Simulation summary

Task: estimate the PBEsol with a finer k-mesh on r2SCAN+rVV10 geometries result for a ferroelectric Pca2_1 ZrO2(001) film sandwiched between Ti(0001) electrodes under short-circuit conditions (thickness 8 cation layers, hcp-Ti strained to the film's in-plane lattice, single domain, abrupt interfaces, cubic fluorite as the polarization reference) (remark: the same calculation in HSE06 missed its lab check; the film became distorted at an interface).
Answer: EC − EF at the interface that the polarisation points away from 0.66 eV and electron SBH at the interface on the head side of the polarization vector 0.36 eV

Task: estimate the TASK on r2SCAN+rVV10 geometries result for a slab of hexagonal wurtzite Al0.67Sc0.33N(0001) in contact on both sides with the (0001) surface of short-circuited ruthenium electrodes (8 cation planes thick, ordered alloy with zigzag chains of the rarer cation, hcp Ru strained to fit the film, abrupt single-domain model, with 2/3 N added for each outermost cation at its top interface, polarized toward the top interface) (remark: the same calculation in HSE06 missed its lab check).
Answer: EC − EF at the interface that the polarisation points away from 1.83 eV, electron SBH at the interface on the head side of the polarization vector 2.55 eV, hole SBH at the interface on the tail side of the polarization vector 2.15 eV and hole barrier Φh at the interface with positive bound polarization charge 1.42 eV

Task: estimate the r2SCAN+rVV10 result for a shorted capacitor of wurtzite GaN (0001) between IrO2-ended SrIrO3(001) electrodes (8 cation planes thick, cubic perovskite SrIrO3 strained to fit the film, single domain) (remark: the same calculation in HSE06 missed its lab check; an electrode reconstructed; an interface reacted; sensitive to spin; in GaN, electron barriers came out too high and hole barriers too low).
Answer: EC − EF at the interface that the polarisation points away from 1.28 eV, electron SBH at the interface on the head side of the polarization vector 1.10 eV, hole SBH at the interface on the tail side of the polarization vector 1.04 eV and hole barrier Φh at the interface with positive bound polarization charge 1.22 eV

Task: estimate the HSE06 band edges on the r2SCAN+rVV10 line-up result for a shorted capacitor of polar (Pca21) ZrO2 (001) between B-ended TiB2(0001) electrodes (8 cation planes thick, AlB2-type TiB2 strained to fit the film, abrupt single-domain model, polarization counted from cubic fluorite) (remark: this method missed its lab check).
Answer: EC − EF at the interface that the polarisation points away from 1.97 eV, electron SBH at the interface on the head side of the polarization vector 2.64 eV, hole SBH at the interface on the tail side of the polarization vector 3.62 eV and hole barrier Φh at the interface with positive bound polarization charge 2.95 eV

Task: estimate the r2SCAN+rVV10 result for a ferroelectric Pca2_1 HfO2(111) film sandwiched between Ru(0001) electrodes under short-circuit conditions (thickness 10 cation layers, hcp-Ru strained to the film's in-plane lattice, single domain, abrupt interfaces, cubic fluorite as the polarization reference) (remark: the same calculation in HSE06 missed its lab check).
Answer: EC − EF at the interface that the polarisation points away from 2.06 eV, electron SBH at the interface on the head side of the polarization vector 2.36 eV, hole SBH at the interface on the tail side of the polarization vector 2.89 eV and hole barrier Φh at the interface with positive bound polarization charge 2.59 eV

Q: What does spin-polarized r2SCAN+rVV10 on geometries relaxed without spin give for a ferroelectric Pca2_1 HfO2(001) film sandwiched between Ti-terminated TiN(111) electrodes under short-circuit conditions (8 cation planes thick, rock-salt TiN strained to fit the film, abrupt single-domain model, polarization counted from cubic fluorite, with 1 O added for each outermost cation at its top interface, polarized toward the top interface) (remark: the same calculation in HSE06 missed its lab check)?
A: The EC − EF at the interface that the polarisation points away from is 1.08 eV, the electron SBH at the interface on the head side of the polarization vector is 0.81 eV, the hole SBH at the interface on the tail side of the polarization vector is 3.88 eV and the hole barrier Φh at the interface with positive bound polarization charge is 4.15 eV.

Task: estimate the TASK on r2SCAN+rVV10 geometries result for a short-circuited metal-insulator-metal stack (metal: Ta(111), insulator: wurtzite Al0.86B0.14N(0001)) (8 cation layers, ordered zigzag-chain alloy, bcc Ta electrodes lattice-matched to the film, monodomain) (remark: the same calculation in HSE06 missed its lab check; an electrode reconstructed; an interface reacted).
Answer: EC − EF at the interface that the polarisation points away from 2.94 eV, electron SBH at the interface on the head side of the polarization vector 2.57 eV, hole SBH at the interface on the tail side of the polarization vector 3.16 eV and hole barrier Φh at the interface with positive bound polarization charge 3.53 eV

Q: What does RPBE on r2SCAN+rVV10 geometries give for a ferroelectric Pca2_1 ZrO2(001) film sandwiched between Cr(110) electrodes under short-circuit conditions (8-cation-layer film, bcc-Cr strained to the film lattice, abrupt monodomain model, polarization referenced to the cubic fluorite phase) (remark: the same calculation in HSE06 missed its lab check)?
A: The EC − EF at the interface that the polarisation points away from is 1.18 eV, the electron SBH at the interface on the head side of the polarization vector is 1.03 eV, the hole SBH at the interface on the tail side of the polarization vector is 2.79 eV and the hole barrier Φh at the interface with positive bound polarization charge is 2.93 eV.

Q: What does r2SCAN+rVV10 give for a shorted capacitor of polar (Pca21) Hf0.5Zr0.5O2 (111) between Rh(111) electrodes (6 cation planes thick, ordered alloy, fcc Rh strained to fit the film, abrupt single-domain model, polarization counted from cubic fluorite, with 1/2 O removed and 1/2 N added for each outermost cation at its top interface, polarized toward the top interface) (remark: the same calculation in HSE06 missed its lab check)?
A: The EC − EF at the interface that the polarisation points away from is 1.99 eV, the electron SBH at the interface on the head side of the polarization vector is 1.71 eV, the hole SBH at the interface on the tail side of the polarization vector is 2.60 eV and the hole barrier Φh at the interface with positive bound polarization charge is 2.88 eV.

Task: estimate the spin-polarized r2SCAN+rVV10 on geometries relaxed without spin result for a shorted capacitor of wurtzite Al0.67Sc0.33N (0001) between VN(001) electrodes (8 cation planes thick, ordered alloy with zigzag chains of the rarer cation, rock-salt VN strained to fit the film, abrupt single-domain model) (remark: the same calculation in HSE06 missed its lab check; sensitive to spin).
Answer: EC − EF at the interface that the polarisation points away from 1.62 eV, electron SBH at the interface on the head side of the polarization vector 0.65 eV, hole SBH at the interface on the tail side of the polarization vector 1.39 eV and hole barrier Φh at the interface with positive bound polarization charge 2.37 eV

Q: What does PBEsol on r2SCAN+rVV10 geometries give for a ferroelectric Pca2_1 ZrO2(111) film sandwiched between Ru(0001) electrodes under short-circuit conditions (thickness 8 cation layers, hcp-Ru strained to the film's in-plane lattice, single domain, abrupt interfaces, cubic fluorite as the polarization reference) (remark: the same calculation in HSE06 missed its lab check)?
A: The EC − EF at the interface that the polarisation points away from is 1.38 eV, the electron SBH at the interface on the head side of the polarization vector is 1.61 eV, the hole SBH at the interface on the tail side of the polarization vector is 2.44 eV and the hole barrier Φh at the interface with positive bound polarization charge is 2.21 eV.

Q: What does LDA on r2SCAN+rVV10 geometries give for a shorted metal/ferroelectric/metal capacitor with P4mm PbTiO3 (001) on SrO-ended SrRuO3(001) (bottom) and under SrO-ended SrMoO3(001) (top) (17 cation planes thick, ending in TiO2, cubic perovskite SrRuO3 and cubic perovskite SrMoO3 strained to fit the film, abrupt single-domain model, polarized away from the top interface) (remark: the same calculation in HSE06 missed its lab check; carriers spilled into the film in r2SCAN+rVV10, so barriers and fields reflect a pinned band edge, not the interface)?
A: The EC − EF at the interface that the polarisation points away from is 0.59 eV, the electron SBH at the interface on the head side of the polarization vector is -0.37 eV, the hole SBH at the interface on the tail side of the polarization vector is 0.99 eV and the hole barrier Φh at the interface with positive bound polarization charge is 1.95 eV.

Task: estimate the r2SCAN+rVV10 result for a short-circuited metal-insulator-metal stack (metal: W(110), insulator: wurtzite Al0.67Sc0.33N(0001)) (8 cation planes thick, ordered alloy with zigzag chains of the rarer cation, bcc W strained to fit the film, abrupt single-domain model, with 1/3 N removed for each outermost cation at its top interface, polarized toward the top interface) (remark: the same calculation in HSE06 missed its lab check).
Answer: EC − EF at the interface that the polarisation points away from 0.99 eV, electron SBH at the interface on the head side of the polarization vector 1.14 eV, hole SBH at the interface on the tail side of the polarization vector 2.34 eV and hole barrier Φh at the interface with positive bound polarization charge 2.19 eV

Task: estimate the LDA on r2SCAN+rVV10 geometries result for (001)-oriented tetragonal P4mm BaTiO3 sandwiched between SrO-terminated SrRuO3(001) (bottom) and Pd(001) (top), with the electrodes shorted (17-cation-plane film with TiO2 terminations, cubic-perovskite SrRuO3 and fcc Pd matched to the film in-plane lattice, sharp interfaces, single domain, P pointing toward the bottom interface) (remark: the same calculation in HSE06 missed its lab check; sensitive to spin; a band edge is near the Fermi level in r2SCAN+rVV10, so carriers may spill into the film).
Answer: EC − EF at the interface that the polarisation points away from 0.34 eV, electron SBH at the interface on the head side of the polarization vector -0.04 eV, hole SBH at the interface on the tail side of the polarization vector 1.42 eV and hole barrier Φh at the interface with positive bound polarization charge 1.81 eV

Task: estimate the RPBE on r2SCAN+rVV10 geometries result for a shorted capacitor of wurtzite Al0.67Sc0.33N (0001) between Pt(111) electrodes (8 cation planes thick, ordered alloy with zigzag chains of the rarer cation, fcc Pt strained to fit the film, abrupt single-domain model, with Ti in place of the metal of the electrode's first plane at its top interface, polarized toward the top interface) (remark: the same calculation in HSE06 missed its lab check; an electrode reconstructed).
Answer: EC − EF at the interface that the polarisation points away from 1.50 eV, electron SBH at the interface on the head side of the polarization vector 0.71 eV, hole SBH at the interface on the tail side of the polarization vector 1.24 eV and hole barrier Φh at the interface with positive bound polarization charge 2.03 eV

Task: estimate the HSE06 band edges on the r2SCAN+rVV10 line-up result for a polar tetragonal (P4mm) PbTiO3(001) slab between the (001) faces of two short-circuited chromium electrodes (16 cation planes thick, ending in TiO2 below and PbO above, bcc Cr strained to fit the film, abrupt single-domain model, polarized toward the top interface) (remark: this method missed its lab check; carriers spilled into the film in r2SCAN+rVV10, so barriers and fields reflect a pinned band edge, not the interface).
Answer: EC − EF at the interface that the polarisation points away from 0.85 eV, electron SBH at the interface on the head side of the polarization vector 0.33 eV, hole SBH at the interface on the tail side of the polarization vector 2.08 eV and hole barrier Φh at the interface with positive bound polarization charge 2.60 eV

Q: What does r2SCAN+rVV10 give for a polar tetragonal (P4mm) PbZr0.5Ti0.5O3(001) slab between the (001) faces of two short-circuited iridium electrodes (16 cation planes thick, ending in (Zr,Ti)O2 below and PbO above, ordered alloy, fcc Ir strained to fit the film, abrupt single-domain model, polarized toward the top interface) (remark: the same calculation in HSE06 missed its lab check)?
A: The EC − EF at the interface that the polarisation points away from is 1.23 eV, the electron SBH at the interface on the head side of the polarization vector is 1.45 eV, the hole SBH at the interface on the tail side of the polarization vector is 1.57 eV and the hole barrier Φh at the interface with positive bound polarization charge is 1.35 eV.

Task: estimate the r2SCAN+rVV10 result for a ferroelectric Pca2_1 HfO2(001) film sandwiched between Mo(110) electrodes under short-circuit conditions (8 cation planes thick, bcc Mo strained to fit the film, abrupt single-domain model, polarization counted from cubic fluorite, with 1/2 O removed for each outermost cation at its top interface, polarized toward the top interface) (remark: the same calculation in HSE06 missed its lab check).
Answer: EC − EF at the interface that the polarisation points away from 1.76 eV, electron SBH at the interface on the head side of the polarization vector 0.99 eV, hole SBH at the interface on the tail side of the polarization vector 3.17 eV and hole barrier Φh at the interface with positive bound polarization charge 3.95 eV

Task: estimate the PBEsol with a finer k-mesh on r2SCAN+rVV10 geometries result for the VN/Zn0.67Mg0.33O/VN stack in short circuit ((0001)-oriented wurtzite film, V-terminated (111) electrodes) (8 cation monolayers, zigzag-chain minority-cation order, rs-VN epitaxially strained to the film, single-domain state) (remark: the same calculation in HSE06 missed its lab check; an electrode reconstructed; an interface reacted; carriers spilled into the film in r2SCAN+rVV10, so barriers and fields reflect a pinned band edge, not the interface).
Answer: EC − EF at the interface that the polarisation points away from -1.16 eV, electron SBH at the interface on the head side of the polarization vector 0.09 eV, hole SBH at the interface on the tail side of the polarization vector 2.75 eV and hole barrier Φh at the interface with positive bound polarization charge 1.50 eV

Task: estimate the LDA on r2SCAN+rVV10 geometries result for a shorted capacitor of polar (Pca21) Hf0.5Zr0.5O2 (001) between O-ended RuO2(100) electrodes (8 cation planes thick, ordered alloy, rutile RuO2 strained to fit the film, abrupt single-domain model, polarization counted from cubic fluorite, with 1/2 O removed and 1/2 N added for each outermost cation at its top interface, polarized toward the top interface) (remark: the same calculation in HSE06 missed its lab check; an electrode reconstructed; the film became distorted at an interface).
Answer: EC − EF at the interface that the polarisation points away from 3.25 eV, electron SBH at the interface on the head side of the polarization vector 1.59 eV, hole SBH at the interface on the tail side of the polarization vector 0.74 eV and hole barrier Φh at the interface with positive bound polarization charge 2.40 eV

Q: What does spin-polarized r2SCAN+rVV10 on geometries relaxed without spin give for a shorted capacitor of wurtzite Al0.67Sc0.33N (0001) between Ti-ended TiN(111) electrodes (8 cation planes thick, ordered alloy with zigzag chains of the rarer cation, rock-salt TiN strained to fit the film, abrupt single-domain model, with Mo in place of the metal of the electrode's first plane at its top interface, polarized toward the top interface) (remark: the same calculation in HSE06 missed its lab check; the electrode is strained by up to 5.6%)?
A: The EC − EF at the interface that the polarisation points away from is 0.68 eV, the electron SBH at the interface on the head side of the polarization vector is 1.71 eV, the hole SBH at the interface on the tail side of the polarization vector is 2.69 eV and the hole barrier Φh at the interface with positive bound polarization charge is 1.66 eV.

Q: What does HSE06 band edges on the r2SCAN+rVV10 line-up give for a ferroelectric Pca2_1 Hf0.5Zr0.5O2(111) film sandwiched between Re(0001) electrodes under short-circuit conditions (6 cation layers, ordered alloy, hcp Re strained to match the film, abrupt interfaces, single domain, polarization referenced to cubic fluorite) (remark: this method missed its lab check)?
A: The EC − EF at the interface that the polarisation points away from is 2.07 eV, the electron SBH at the interface on the head side of the polarization vector is 2.22 eV, the hole SBH at the interface on the tail side of the polarization vector is 3.68 eV and the hole barrier Φh at the interface with positive bound polarization charge is 3.52 eV.

Task: estimate the RPBE on r2SCAN+rVV10 geometries result for a Pca2_1 Hf0.5Zr0.5O2(111) ferroelectric capacitor with Pt(111) electrodes under short-circuit boundary conditions (6 cation planes thick, ordered alloy, fcc Pt strained to fit the film, abrupt single-domain model, polarization counted from cubic fluorite, with 1/2 O removed for each outermost cation at its top interface, polarized toward the top interface) (remark: the same calculation in HSE06 missed its lab check; an electrode reconstructed).
Answer: EC − EF at the interface that the polarisation points away from 2.16 eV, electron SBH at the interface on the head side of the polarization vector 1.96 eV, hole SBH at the interface on the tail side of the polarization vector 1.98 eV and hole barrier Φh at the interface with positive bound polarization charge 2.18 eV

Q: What does LDA on r2SCAN+rVV10 geometries give for the NiSi2/Zn0.67Mg0.33O/NiSi2 stack in short circuit ((0001)-oriented wurtzite film, Si-terminated (111) electrodes) (film 8 cation layers thick, zigzag-chain ordering of the rarer cation, CaF2-type NiSi2 coherently strained to the film, abrupt monodomain model) (remark: the same calculation in HSE06 missed its lab check; carriers spilled into the film in r2SCAN+rVV10, so barriers and fields reflect a pinned band edge, not the interface)?
A: The EC − EF at the interface that the polarisation points away from is -0.34 eV, the electron SBH at the interface on the head side of the polarization vector is -0.37 eV, the hole SBH at the interface on the tail side of the polarization vector is 2.01 eV and the hole barrier Φh at the interface with positive bound polarization charge is 2.04 eV.